First-principles data

At the DFT (PBE) level, zinc-blende InSb (F-43m) (remark: doubtful: it includes the strain energy of another functional's geometry) shows an energy relative to the P4/mmm structure of -226.3 meV/atom.

According to DFT (PBE), L11 NiCu (R-3m) (remark: doubtful: it includes the strain energy of another functional's geometry) has an energy relative to the P4/mmm structure of -38.01 meV/atom.

At the revPBE level, ordered PbHf$_{0.5}$Ti$_{0.5}$O$_3$ (No. 99) (remark: doubtful: it includes the strain energy of another functional's geometry) shows an energy relative to the P4/mmm structure of -35.47 meV/atom.

At the revTPSS level, Zr$_2$LaNaO$_6$ (No. 44) (remark: doubtful: it includes the strain energy of another functional's geometry) shows an energy relative to the P4/mmm structure of -21.24 meV/atom.

At the r²SCAN+rVV10 level, beta-BiAgSe$_2$ (remark: doubtful: it includes the strain energy of another functional's geometry) shows an energy relative to the P4/mmm structure of -102.0 meV/atom.

At the LDA (VWN) level, ordered SrZr$_{0.5}$Ti$_{0.5}$O$_3$ (No. 87) (remark: doubtful: it includes the strain energy of another functional's geometry) shows an energy relative to the P4/mmm structure of -43.85 meV/atom.

At the DFT (PBEsol) level, BiSb (No. 225) shows an energy relative to the P4/mmm structure of -19.87 meV/atom.

According to vdW-DF-cx, ordered Mg$_{0.5}$Zn$_{0.5}$O (No. 156) has an energy relative to the P4/mmm structure of 74.23 meV/atom.

According to PBE0, Ca2ZrHfO6 (P4mm) (remark: doubtful: it includes the strain energy of another functional's geometry) has an energy relative to the P4/mmm structure of -49.90 meV/atom.

According to rigid-ion Morse (force field), ordered BaZr$_{0.5}$Ti$_{0.5}$O$_3$ (No. 99) has an energy relative to the P4/mmm structure of 10.08 meV/atom.

According to WC, ordered PbZr$_{0.5}$Ti$_{0.5}$O$_3$ (No. 107) (remark: doubtful: it includes the strain energy of another functional's geometry) has an energy relative to the P4/mmm structure of -40.20 meV/atom.

According to SCAN, Ba2ZrHfO6 (Fm-3m) (remark: doubtful: it includes the strain energy of another functional's geometry) has an energy relative to the P4/mmm structure of -1.28 meV/atom.

At the SevenNet-l3i5+D3(BJ) (machine-learned potential) level, TiSnBa$_2$O$_6$ (No. 99) shows an energy relative to the P4/mmm structure of -9.82 meV/atom.

At the SevenNet-l3i5 (machine-learned potential) level, NbHfPb$_2$O$_6$ (No. 99) shows an energy relative to the P4/mmm structure of 7.79 meV/atom.

At the DFT (PBEsol) level, RuPd (Pm-3m) (remark: doubtful: it includes the strain energy of another functional's geometry) shows an energy relative to the P4/mmm structure of 257.9 meV/atom.

According to rSCAN, NbZrPb$_2$O$_6$ (No. 160) (remark: doubtful: it includes the strain energy of another functional's geometry) has an energy relative to the P4/mmm structure of -13.58 meV/atom.

According to EAM (force field), PtNi (No. 221) has an energy relative to the P4/mmm structure of 31.72 meV/atom.

According to r2SCAN meta-GGA, ZrCe$_3$O$_8$ (No. 123) (relaxed from P$\bar{4}$m2) (remark: doubtful: it includes the strain energy of another functional's geometry) has an energy relative to the P4/mmm structure of -0.02 meV/atom.

According to r²SCAN+rVV10, Sn$_2$LaKO$_6$ (No. 225) (remark: doubtful: it includes the strain energy of another functional's geometry) has an energy relative to the P4/mmm structure of 87.05 meV/atom.

At the LAK level, ordered Cd$_{0.5}$Hg$_{0.5}$Se (No. 160) (remark: doubtful: it includes the strain energy of another functional's geometry) shows an energy relative to the P4/mmm structure of -201.9 meV/atom.

According to DFT (PBE), HfSnPb$_2$O$_6$ (No. 99) (remark: doubtful: it includes the strain energy of another functional's geometry) has an energy relative to the P4/mmm structure of -24.73 meV/atom.